Computed values

Formula & Symmetry & Case & Theory & Remark & Result \\
\hline
SiH$_{3}$I surface species on a Mo$_{3}$Si(110) slab with silicon termination & - & - & detailed balance with unit sticking on optB88-vdW//rev-vdW-DF2 & the same calculation in rev-vdW-DF2 missed its lab check on binding energies; some starts fell apart, so it may be short-lived & log10 of the desorption rate constant in s⁻¹ (200 °C) 0.6; log10 of the desorption rate constant in s⁻¹ (300 °C) 3.4; log10 of the desorption rate constant in s⁻¹ (400 °C) 5.4 \\
amorphous TaN with one Ta atom replaced by Cu & - & sample mean, one value per site & PBEsol on r²SCAN geometries & not checked against measurements; a learned potential made the glass; some hops differ from the host atom's; only 1 site gave a value; sites were chosen for an easy hop of the host's atom & binding energy to a neighbouring Ta vacancy (positive if they attract) 0.31 eV \\
amorphous In-Ga-Zn-O (In:Ga:Zn = 3:2:1) & - & Ga atom (bonded to 5 O; 3.93 Å from the defect) at an O vacancy (charge +2; the missing O was bonded to 4 In; nearest metals In at 2.4 Å, In at 2.6 Å, In at 2.6 Å, In at 2.7 Å and Ga at 3.8 Å) & HSE06 on r²SCAN geometries & such values missed their lab check; a learned potential made the glass & quadrupole coupling C_Q of ⁷¹Ga -6.6 MHz \\
silylation channel of the gas-phase SiH$_{2}$Cl$_{2}$ + SiH$_{4}$ reaction leading to SiH$_{3}$SiHCl$_{2}$ + H$_{2}$ & - & - & CCSD(T)//ωB97X-D3(BJ) & not checked against measurements & reaction enthalpy at 298 K 16.3 kJ/mol \\
the gas-phase reaction ZrCp2Cl2 → ZrCp2Cl + Cl & - & - & PBE0-D3(BJ) & - & Zr-Cl distance to the leaving ligand in the reactant 2.417 Å; total Wiberg-Mayer bond order to the leaving ligand 0.85; relaxed force constant of the bond that breaks 170 N/m; Bader charge on the leaving ligand in the reactant -0.67 e; electronic dissociation energy to unrelaxed fragments 469 kJ/mol \\
amorphous InGaZnO4 (cooled at 3 K/ps) & - & O atom (bonded to 2 In, 1 Ga and 1 Zn; 3.30 Å from the defect) at an O vacancy (charge 0; the missing O was bonded to 1 In, 1 Ga and 1 Zn; nearest metals In at 1.7 Å, Zn at 2.0 Å, Ga at 2.1 Å, Zn at 2.8 Å and Ga at 3.1 Å) & LAK on r²SCAN geometries & such values missed their lab check; a learned potential made the glass; it may ionize in a larger cell & quadrupole coupling C_Q of ¹⁷O -2.89 MHz \\
BH$_{2}$OC(CH$_{3}$)(CHC(CH$_{3}$)(O))(ads) → BHOC(CH$_{3}$)(CHC(CH$_{3}$)(O))(ads) + H(ads) on Ru(10$\bar{1}$5) & - & - & harmonic transition-state theory on r²SCAN+rVV10//rev-vdW-DF2 & the same calculation in rev-vdW-DF2 missed its lab check on barriers & log10 of the forward rate constant in s⁻¹ (200 °C) 12.9; log10 of the forward rate constant in s⁻¹ (300 °C) 13.0; log10 of the forward rate constant in s⁻¹ (400 °C) 13.1; log10 of the backward rate constant in s⁻¹ (300 °C, per site at unit coverages) 8.6; log10 of the reaction probability per collision from the gas (300 °C) 0.0 \\
the gas-phase dissociative electron attachment e⁻ + Me-amd → CH3NCNCH3⁻ + CH3 & - & parent molecule: the neutral radical of the N,N'-dimethylacetamidinato ligand & PBE0-D3(BJ)//ωB97X-D3(BJ) & not checked against measurements & thermochemical threshold energy at 0 K 1.70 eV \\
hydroxylated m-HfO$_{2}$($\bar{1}$11) with terminal and bridging OH coverages of 2.3 and 2.3 nm⁻² & - & surface O atom (bonded to 2 Hf; accepting an H bond from N; 0.7 Å below the adsorbate-free surface's top heavy atom) beside reacted Sn(NMe2)4 (turned into C8H25N4Sn (with H from the slab, on Hf and O)), coverage 0.76 × 10¹⁴ cm⁻² & r²SCAN+rVV10 & other products may be lower & shortest bond length O-Hf 2.00 Å; longest bond length O-Hf 2.01 Å; hydrogen-bond length from H to its acceptor (accepted from N) 1.76 Å \\
polar Pca2₁ phase of ZrO$_{2}$ with 3.12 cat.% Mg and compensating vacancies on 1.56% of O sites & - & Zr$_{31}$MgO$_{63}$ SQS supercell, one configuration, matched to the polar phase's (001) plane at -3% biaxial strain, own lowest-energy orientation & HSE06 on r²SCAN+rVV10 geometries & not checked against measurements & energy relative to the polar Pca21 film -55.7 meV per formula unit \\
silicon & - & Se substitutional complexed with a Sn substitutional (Se$_{\mathrm{Si}}$–Sn$_{\mathrm{Si}}$), charge +2, atom: Sn with 3 Si at 2.53 Å and 1 Se at 2.74 Å, part of the defect & HSE06 ΔSCF on r²SCAN geometries & such values missed their lab check, which had only other elements; one k-point can split like atoms by about 0.3 eV & core-level Sn 3d binding-energy shift (relative to Sn on Si's site at charge 0) 1.36 eV \\
CH$_{2}$CHC adsorbed on the Si-terminated (112) surface of tetragonal MoSi$_{2}$ & - & - & r²SCAN+rVV10//rev-vdW-DF2 & the same calculation in rev-vdW-DF2 missed its lab check & formation energy (against CH4(g) and H2(g)) 2.83 eV \\
amorphous WO$_{3}$ slab with a surface OH density of 4.1 per nm², modeling the native oxide on tungsten & - & reaction C4H9S* + H2O → BuSH + OH* at a full inhibitor layer of butanethiol (bound by BuSH + OH* → C4H9S* + H2O; 4.1 per nm²), cell footprint 1.46 nm², gas pressure set to 10 Pa & transition-state theory on HSE06-D3(BJ)//r²SCAN+rVV10 & r2SCAN+rVV10 missed its lab check on layers' densities and losses; an approximate top, which may be no true saddle; one patch of a glass that a learned potential made; with estimated vibrations & Arrhenius activation energy of the reaction from the adsorbed state (250 °C) 1.44 eV; log10 of the rate constant of the reaction from the adsorbed state in s⁻¹ (250 °C) -0.3; log10 of the reverse rate constant in s⁻¹ (250 °C) -0.5; log10 of the reaction probability per collision (250 °C) -12.2 \\
gas-phase dissociation InCl2(SMe) → InCl2 + SMe & - & - & B2GP-PLYP-D3(BJ)//ωB97X-D3(BJ) & not checked against measurements & bond dissociation energy at 0 K 2.78 eV \\
amorphous In-Ga-Zn-O (In:Ga:Zn = 10:1:1) & - & O atom (bonded to 4 In; 2.71 Å from the defect) at an O vacancy holding one H (charge +1; as H on metal; the missing O was bonded to 4 In; nearest metals In at 2.1 Å, In at 2.2 Å, In at 2.3 Å, In at 2.6 Å and In at 3.5 Å) & r2SCAN & such values missed their lab check; a learned potential made the glass & quadrupole coupling C_Q of ¹⁷O -1.28 MHz; field-gradient asymmetry η 0.79 \\
hexagonal cadmium selenide & P6$_{3}$mc, No. 186 & substitutional Co solute on the Cd site at the (0001) deformation fault (I2), charge state 0 & PBEsol on r²SCAN geometries & not checked against measurements & segregation energy (on the site nearest the fault plane, negative if bound) -0.023 eV \\
Si(001)-(2×1):H surface, apart from the reacting sites & - & reaction Ge2H6(g) → GeH3* + GeH3* (dissociative adsorption; GeH3 goes to the Si atom and GeH3 to the Ge atom) at the two atoms of one dimer (bare Si and bare Ge), 2.36 nm² surface cell & RPBE//r²SCAN+rVV10 & r2SCAN+rVV10 missed its lab check on barriers; a lower path may exist & activation barrier (from the adsorbed state) 0.72 eV; transition-state energy (relative to the separated reactants) 0.77 eV; overall barrier (largest rise from any state to a later one) 0.77 eV \\
[Ga(NH$_{2}$OH)(OH)(H$_{2}$O)$_{4}$]²⁺(aq) & - & octahedral, singlet, ligand bound by 1 O on N, protonated at amine N; ligand, in any protonation state: hydroxylamine & ωB97M-V/SMD//B3LYP-D4 with no outer waters & - & HOMO energy -11.165 eV; LUMO energy (may be a diffuse state) 0.255 eV; continuum solvation energy -912.9 kJ/mol; dipole moment (about the center of mass) 1.66 D \\
bare platinum(111) & - & tetrakis(dimethylamido)hafnium adsorbed on a full inhibitor layer of aniline (bound by aniline → aniline*; 1.8 per nm²), less one molecule per cell,, 1.67 nm² supercell & transition-state theory on rev-vdW-DF2//r²SCAN+rVV10 & not checked against measurements; with estimated vibrations & Arrhenius activation energy of molecular desorption (250 °C) 1.96 eV; log10 of the rate constant of molecular desorption in s⁻¹ (150 °C) -0.5; log10 of the rate constant of molecular desorption in s⁻¹ (250 °C) 4.0; log10 of the rate constant of molecular desorption in s⁻¹ (350 °C) 7.1 \\
Al(C$_{2}$H$_{5}$)$_{3}$* + RhCl(CO)$_{2}$* -> Al(C$_{2}$H$_{5}$)$_{3}$Cl* + Rh(CO)$_{2}$* on Al/Rh-terminated RhAl (110) & - & - & optB88-vdW//rev-vdW-DF2 & this method puts whole depositions too far uphill & reaction energy (each species adsorbed separately) -0.25 eV \\
α-quartz silica & - & substitutional C on the O site (C$_{\mathrm{O}}$), spin magnetic moments of 2 and 1 μB in charge states 0 and -1, respectively & DD-r²SCAN & - & transition level above valence band (0/-1) 7.03 eV; transition level below conduction band (0/-1) 3.55 eV \\
clean Si0.25Ge0.75(001)-2×1 & - & reaction Si2H6(g) → Si2H5* + H* (dissociative adsorption) at the two atoms of one dimer (bare Si and bare Si), 2.51 nm² cell & r²SCAN+rVV10 & one random arrangement of the alloy & zero-point correction to the activation barrier (from the adsorbed state) -0.02 eV; zero-point correction to the transition-state energy (relative to the separated reactants) 0.01 eV; zero-point correction to the adsorption energy before reaction 0.03 eV; zero-point correction to the reaction energy (from the separated reactants to the product) 0.03 eV \\
conversion of Rh(CH$_{2}$CHCH$_{2}$)$_{3}$(g) + 9 HCOOH(g) into elemental Rh(s) + 18 CO(g) + 33/2 H$_{2}$(g) & - & - & rev-vdW-DF2 & this method missed its lab check, putting depositions too far uphill & electronic reaction energy 21.38 eV; reaction free energy with each gas at 1 bar (200 °C) 1.24 eV; reaction free energy with each gas at 1 bar (300 °C) -2.10 eV; reaction free energy with each gas at 1 bar (400 °C) -5.47 eV \\
cubic tantalum & Im$\bar{3}$m, No. 229 & freestanding [110]-oriented nanowire, 1.33 nm in diameter,, 36 atoms per unit cell & r2SCAN & not checked against measurements; magnetic here, unlike the bulk, perhaps spuriously & excess energy over the bulk crystal (0 K) 0.960 eV/atom; excess energy per nominal surface area (0 K) 2.83 J/m² \\